Simulation summary

Calculations on a surface Pt atom (bonded to 9 Pt, and to C of the adsorbate; 0.2 Å above the adsorbate-free surface's top heavy atom) beside intact adsorbed pyridine on bare Pt(111) surface (θ = 0.94 nm⁻²) with r²SCAN+rVV10 yield a shortest Pt–Pt bond length of 2.79 angstrom, a length of the longest platinum–platinum bond of 2.89 angstrom and an interatomic distance of the Pt-C bond (substrate to adsorbate) of 2.15 angstrom.
With r²SCAN+rVV10//rev-vdW-DF2, we obtain for the reaction RuCp2* → Ru(Cp)* + (Cp)* on Ru(0001) precovered with 3.8 CO per nm² (A = 1.59 nm²) (remark: the same calculation in rev-vdW-DF2 missed its lab check on clean surfaces' barriers; the saddle is mainly another motion than the bond's breaking; the clean surface's value is doubtful) a transition-state energy relative to that on the clean surface, both referenced to the gas phase of -0.25 eV.
Calculations on an O atom (neighbours Zn at 1.97 Å (which has 5 O), Zn at 2.01 Å (4 O), Zn at 2.07 Å (4 O), In at 2.17 Å (6 O)) in a-In-Zn-O (cation ratio In:Zn = 1:3) (non-defective cell, melt-quench realization 7, spectrum broadened by 1 eV, photon energies calibrated using the experimental ZnO peak) with r²SCAN with half a core hole (remark: not checked against measurements; a learned potential made the glass) yield an O K-edge absorption cross section at the 1st of 2 peaks of 0.85 Mb and an O K-edge XAS peak cross-section (peak 2 of 2) of 1.05 Mb.
Calculations on gaseous CrCl3 (name: chromium trichloride) with binary-encounter-Bethe (BEB) theory on G0W0 levels//ωB97X-D3(BJ) (remark: not checked against measurements) yield a Maxwellian EII rate coefficient at kT_e = 2 eV of 2.1e-16 m³/s, a Maxwellian EII rate coefficient at kT_e = 3 eV of 2.2e-15 m³/s, a Maxwellian EII rate coefficient at kT_e = 5 eV of 1.6e-14 m³/s and a Maxwellian EII rate coefficient at kT_e = 10 eV of 9e-14 m³/s.
With TASK, we obtain for a C dangling bond (backed by three Si, a C adatom over a second-layer C) with B in place of the C near the interface of SiO2 on the polar faces of 4H-SiC (d = 0.4 Å into a-SiO2 from interface 1, 4H-SiC(0001) Si face / a-SiO2) (remark: one site in one model; one charge is only metastable; the same calculation in HSE06 missed its lab check) a trap energy E_T − E_V for the +2/+1 transition, with E_V of 4H-SiC of -0.58 eV, a trap energy E_T − E_V for the +2/0 transition, with E_V of 4H-SiC of -0.46 eV, a trap energy E_T − E_V for the +1/0 transition, with E_V of 4H-SiC of -0.34 eV and a trap energy E_T − E_V for the 0/-1 transition, with E_V of 4H-SiC of 3.58 eV.
Calculations on the N-N pair (N_O–N_O) in theta-Al2O3 (charge -1, spin 1/2, on the O site with 3 Al at a mean 1.79 Å and the O site with 3 Al at a mean 1.79 Å, about C2h symmetry, nucleus: Al with 3 O at 1.77 to 1.80 Å and 1 N at 1.78 Å, 1.78 Å from the atom with the most spin, mean of 4 alike) with PBEsol on HSE06 geometries (remark: this charge is never the stable one; the isotropic part lacks core polarization) yield an isotropic component of the aluminum-27 hyperfine interaction of -19.1 MHz and a ²⁷Al anisotropic hyperfine constant b (A∥ = a + 2b) of -1.07 MHz.
With DD-RSH-CAM, we obtain for Ni substituting for As in α-As2Se3 (4e site, 3-fold Se coordination, ⟨d⟩ = 2.42 Å) (remark: a less sure level; less sure for a partly filled d or f shell; this method missed its lab check) a charge-state transition level (+/0) referenced to the VBM of 0.27 eV, a charge-state transition level (+/0) under the CBM of 1.89 eV, a charge-state transition level (0/−) referenced to the VBM of 0.51 eV and a charge-state transition level (0/−) under the CBM of 1.65 eV.
With harmonic transition-state theory on RPBE//rev-vdW-DF2, we obtain for the surface reaction MoO(OH)(ads) + H(ads) → MoO(ads) + H2O(ads) on Si-terminated hexagonal MoSi2(10-11) (remark: the saddle is only one stage's, and another may be higher; the barrier may be far too high, as the path may not begin at the reactant's lowest pose; DFT didn't follow the whole path) a log10 of the site-normalized forward rate constant in s⁻¹ at unit coverages, 200 °C of -6.3, a log10 of the site-normalized forward rate constant in s⁻¹ at unit coverages, 300 °C of -2.8, a log10 of the site-normalized forward rate constant in s⁻¹ at unit coverages, 400 °C of -0.4 and a log10 of the reverse rate constant in s⁻¹ at 300 °C, per site at unit coverages of 7.9.
With HSE06, we obtain for near-interface Ga dangling bond (N3 backbonds) + OH, Si3N4 on polar Al0.25Ga0.75N (0.6 Å into Al0.25Ga0.75N from its metal-face (0001) plane, which forms interface 1 with Si3N4) (remark: one site in one model; the site was built around H, so may be tight; a lower structure may be missing; the passivant also bonds to other atoms; its depth differs with its charge; not checked against measurements) a passivation reaction energy (negative if exothermic) exchanging atoms with O2 molecules and H2 molecules at a Fermi level at mid-gap of Al0.25Ga0.75N of -3.95 eV and a ΔE_r of passivation by H2O releasing 1/2 H2 (ΔE_r < 0 exothermic), E_F = midgap of Al0.25Ga0.75N of -1.34 eV.
Calculations on an O atom (bonded to 2 In and 2 Ga; 3.25 Å from the defect) at an O vacancy holding two H (charge +2; as one H on metal and a hydroxyl; the missing O was bonded to 3 In and 1 Ga; nearest metals In at 2.1 Å, Ga at 2.2 Å, In at 2.2 Å, In at 2.5 Å and In at 3.4 Å) in a-In-Ga-O (cation ratio In:Ga = 3:1) with LAK on r²SCAN geometries (remark: such values missed their lab check; a learned potential made the glass) yield a C_Q (e²qQ/h) of ¹⁷O of 0.87 MHz.
Calculations on a complex of substitutional Au and the vanadium interstitial in c-Si (charge-state-specific ground-state geometry) with HSE06 (remark: the spin is unsure) yield a charge-state transition level (+/0) referenced to the VBM of 0.30 eV, a shift per unit pressure of the (+1/0) defect level measured from the valence band edge, E_T − E_V of -5 meV/GPa and a rate of change with pressure of E_C − E_T for the (+1/0) level of -13 meV/GPa.
Calculations on a free-standing 0.86 nm diameter [001] nanowire of IrSi (Pnma) (26 atoms per repeat, as Ir13Si13, 300 K, current along the wire) with PBEsol on rescaled r²SCAN geometries (remark: not checked against measurements) yield a ballistic conductance at E − E_F = -0.2 eV of 2.22 G₀, a ballistic conductance at E − E_F = -0.1 eV of 2.56 G₀, a ballistic conductance at E − E_F = +0.1 eV of 2.68 G₀ and a ballistic conductance at E − E_F = +0.2 eV of 2.39 G₀.
Calculations on an O atom (of a hydroxyl; neighbours Ga at 1.86 Å (which has 5 O), In at 2.24 Å (6 O); H at 0.996 Å; 1.0 Å from the defect) at interstitial H (charge +1; as a hydroxyl; nearest metals Ga at 2.4 Å, In at 2.6 Å, In at 2.8 Å, In at 2.9 Å and Zn at 3.2 Å) in amorphous In-Ga-Zn oxide (In:Ga:Zn = 10:1:1) (1 eV broadening, energy scale calibrated to ZnO's measured peak) with LAK with a full core hole on r²SCAN geometries (remark: such values missed their lab check; a learned potential made the glass; includes a lasting rearrangement of the glass) yield an O K-edge absorption onset at a cross section of 0.25 Mb of 533.80 eV, an O K-edge XAS intensity-weighted average energy (IWAE, 528–548 eV) of 539.34 eV, a position of the 1st of 3 absorption peaks at the O K edge of 535.6 eV, a position of the 2nd of 3 oxygen K-edge absorption peaks of 538.7 eV and an O K-edge XAS peak energy E_peak (3rd of 3) of 546.1 eV.
Calculations on the Sn-vacancy pair (Sn_Ga–V_O) in monoclinic Ga2O3 (4 O around the Ga site (mean 1.84 Å) and 3 Ga around the O site (mean 1.91 Å), M = 1 μ_B for charge +2, 0 μ_B for charge +1, charge +2 in its metastable form) with DD-r²SCAN (remark: one charge is never the lowest (negative U); the pair isn't bound at some charges; the host also self-traps holes; such values missed their lab check) yield a full width at half maximum of the emission band at 0 K for hole capture at charge +1 of 0.47 eV.
With r2SCAN, we obtain for interstitial C at the coincidence interface of Al3Sc(111) with N-terminated TiN(111) (one solute atom per 0.87 nm², matched at 1:4 surface cells, rotated by 0°, TiN strained by -3.4% and -3.4%) (remark: this method missed its lab check; an idealized interface, with no sites tried inside the TiN; the conductor would break within itself first) a change in Griffith work of interfacial separation per solute atom (Rice-Wang, negative if embrittling), solute on the TiN fracture surface of -0.76 eV and a change in work of separation per unit area, solute on the TiN fracture surface of -0.14 J/m2.
With rev-vdW-DF2, we obtain for the reaction ZrF* + H* → Zr* + HF* on Al-terminated D023-ZrAl3(110) (remark: the saddle is only one stage's, and another may be higher; DFT didn't follow the whole path) a r(Zr···F) of the scissile bond in the transition structure of 4.09 angstrom, a F–H distance in the transition state, forming bond of 0.98 angstrom, a magnitude of the TS imaginary frequency with the slab atoms held fixed of 55 cm⁻¹, a net adsorbate charge at the transition state from Bader analysis of 0.37 e and a ZPE correction to the forward barrier of 0.05 eV.
With HSE06, we obtain for the Al-H pair (Al_Zr–H_i) in HfZrO4 (Pc) (polar orthorhombic phase, Hf and Zr in alternate (001) planes, charge +1, spin 1/2, about C1 symmetry, nucleus: Al with 5 O at 1.85 to 1.97 Å and 1 H at 2.13 Å, part of the defect, 2.52 Å from the atom with the most spin) (remark: a lower, rearranged state exists; the isotropic part lacks core polarization) an isotropic component of the aluminum-27 hyperfine interaction of -7.28 MHz and a ²⁷Al anisotropic hyperfine constant b (A∥ = a + 2b) of 0.72 MHz.
With ωB97M-V//PBE0-D3(BJ), we obtain for the gas-phase reaction CrCp2 + NH3 → CrCp(NH2) + CpH (remark: not checked against measurements; a ground state's spin is unsure) a Gibbs free energy change of the reaction at 500 K and 1 bar of 88 kJ/mol and a Gibbs free energy change of the reaction at 700 K and 1 bar of 74 kJ/mol.
With r²SCAN ΔSCF on r²SCAN+rVV10 geometries, we obtain for a C atom (bonded to 3 H and N) of intact adsorbed HNEtMe on hydroxylated monoclinic HfO2(-111), with 2.3 terminal OH and 2.3 bridging OH per nm² (coverage 0.76 per nm²) (remark: its lab check passed, but had no case like this) a C 1s core-level binding energy (CLBE, from the surface's pre-adsorption vacuum level, aligned to one measured peak) of 290.57 eV.
Calculations on the ligand transfer F* + Zn(acac)2 → acac* + ZnF(acac), which hands acac to the added Al atom (originally bonded to 5 F) on α-AlF3(01-12) decorated with a single added AlF3 unit (cell area 1.92 nm²) with RPBE//r²SCAN+rVV10 (remark: not checked against measurements; the product has a lower form) yield a net reaction energy including product desorption, relative to the separated reactants of 0.49 eV.
With r2SCAN, we obtain for an O atom (of a hydroxyl; neighbours Ga at 2.00 Å (which has 3 O), Zn at 2.07 Å (5 O), Zn at 2.23 Å (4 O); H at 0.986 Å; 0.99 Å from the defect) at interstitial H (charge -1; as a hydroxyl; nearest metals Zn at 2.4 Å, Ga at 2.4 Å, Ga at 2.4 Å, Zn at 2.5 Å and Ga at 2.6 Å) in amorphous Ga-Zn oxide (Ga:Zn = 2:1) (remark: such values missed their lab check; a learned potential made the glass; metals trap two of the electrons; includes a lasting rearrangement of the glass) a C_Q (e²qQ/h) of ¹⁷O of -4.81 MHz and an asymmetry η_Q of the quadrupole coupling tensor of 0.68.
Calculations on the reaction SiH3Cl* → SiH2Cl* + H* on Si-terminated MnP-type RhSi(011) (axes b < a < c) precovered with 12.6 Si per nm² (1.58 nm² cell) with RPBE//rev-vdW-DF2 (remark: the search may have missed a lower arrangement of the layer; it binds differently on the clean surface) yield a transition-state energy relative to that on the clean surface, both referenced to the gas phase of 0.36 eV.
Calculations on an N vacancy with added F near the interface of Si3N4 on the polar faces of GaN (1.4 Å into the GaN from interface 1, the Ga face, (0001), of GaN against Si3N4) with HSE06 (remark: one site in one model; a lower state of another sort isn't counted; not checked against measurements) yield a binding energy relative to an isolated F atom with the Fermi level at the conduction band minimum of GaN (positive = bound) of 4.30 eV.
Calculations on the reaction IrO(hfac)* → Ir(hfac)* + O* on Ir(100) (hfac: hexafluoroacetylacetonate) with rev-vdW-DF2 (remark: this method puts whole depositions too far uphill) yield a reaction energy at infinite separation of the adsorbed species of -0.04 eV.
With HSE06, we obtain for interstitial Mn in zinc-blende SiGe (F-43m) (an ordered alloy, charge 0, spin 3/2, about C3v symmetry, nucleus: Mn with 4 Si at 2.43 to 2.53 Å and 6 Ge at 2.77 to 2.86 Å, part of the defect and with the most spin) (remark: the ground state is unsure) a Voronoi atomic spin population ρ of 3.605 electrons, a s-projected spin magnetization within the atom's PAW sphere of 0.022 electrons, a p-projected spin magnetization within the atom's PAW sphere of 0.019 electrons and an integrated d spin density inside the atomic PAW sphere of 3.483 electrons.
With r²SCAN ΔSCF on r²SCAN+rVV10 geometries, we obtain for an F atom (bonded to Ti, and to Ti of the surface; one of 2 alike) of intact adsorbed TiF4 on bare C54-TiSi2(001) (coverage 0.64 per nm²) (remark: its lab check passed, but had no case like this; the thin slab distorts; the surface is metastable, as it has a lower form) a F 1s binding energy (referenced to the Fermi level, calibrated to one measured line) of 684.80 eV.
Calculations on the decomposition of surface-bound AlH2(CH2CHCH2) to surface-bound AlH2 and CH2CHCH2 on aluminum-terminated Ni2Al3(10-11) with rev-vdW-DF2 (remark: this method puts whole depositions too far uphill) yield a reaction energy at infinite separation of the adsorbed species of -0.39 eV.
With r2SCAN, we obtain for Pd diffusing by the vacancy mechanism in Ta2C (P-3m1) (substitutional on the Ta site, paired with V_Ta) a magnetic moment of Pd in the lowest-energy state of 0 μ_B, a defect relaxation volume in the ground state of -3.7 Å3, a minimum Pd-C distance in the ground state of 2.28 angstrom and a minimum Pd-Ta distance in the ground state of 2.96 angstrom.
Calculations on the reaction Al-O + NH3 → Al-NH2 + H-O of one molecule with one Al-O bond in amorphous LaAlO3 (at one 1.81 Å bond picked as typical, with the attacked Al bonded to 4 O, and the leaving O to 2 Al and 2 La at angles of 94°, 97° and 158° to the bond) with r²SCAN+rVV10 (remark: a learned potential made the glass; the attacked bond doesn't fully break; the search may have missed a lower form) yield a calculated supercell band gap at Γ in the product state of 4.05 eV.
With rev-vdW-DF2, we obtain for SiH4 adsorbed on Si-terminated Mo3Si(110) precovered with 3.7 PF3 per nm² (1.35 nm² cell) (remark: this method missed its lab check on clean surfaces; the layer rearranges into a higher form than its reference, and a lower one may exist) an adsorption energy, with more negative values meaning stronger binding of -1.02 eV and an adsorption energy relative to that on the clean surface (positive = destabilized) of 0.37 eV.
With r2SCAN, we obtain for an H atom (neighbours Ga at 1.62 Å (which has 3 O), In at 2.19 Å (5 O); nearest O at 2.57 and 2.75 Å) at an O vacancy holding one H (charge +1; as H on metal; the missing O was bonded to 1 In and 2 Ga; nearest metals Ga at 1.9 Å, Ga at 2.1 Å, In at 2.2 Å, Ga at 3.6 Å and Ga at 3.6 Å) in a-In-Ga-O (cation ratio In:Ga = 1:5) (remark: such values missed their lab check, which had only other elements; a learned potential made the glass) a ²H quadrupolar coupling constant (C_Q) of 0.067 MHz and an asymmetry η_Q of the quadrupole coupling tensor of 0.24.
Calculations on one Pt atom adsorbed on the Cu(100) slab with an applied equibiaxial tensile strain of 3% with r²SCAN+rVV10 in VASP (remark: not checked against measurements) yield a hopping diffusion barrier E_hop along the lowest-barrier direction of 1.112 eV.